Calculated properties

Compound & Case & Functional & Remark & Co-N distance in the transition state (breaking bond) [Å] & Magnitude of the transition state's imaginary frequency (rigid slab) [cm-1] & Net Bader charge on the adsorbate in the transition state [e] & Zero-point correction to the forward barrier [eV] \\
\hline
the reaction Co(CH3N(CH3)CH2CHN(CH3)CH3)* → Co* + CH3N(CH3)CH2CHN(CH3)CH3* on Co/Si-terminated CoSi2(110) & - & rev-vdW-DF2 & - & 3.12 & 23 & -0.67 & -0.04 \\
bond scission in Co(CO)$_{3}$(NO)* to give Co(CO)$_{3}$* and NO* on the CoSi(100) slab terminated by Co and Si and precovered with silicon at 13.7 atoms/nm² & in-plane cell area 1.17 nm² & rev-vdW-DF2 & the surface itself rearranges & 2.40 & 268 & -2.46 & -0.02 \\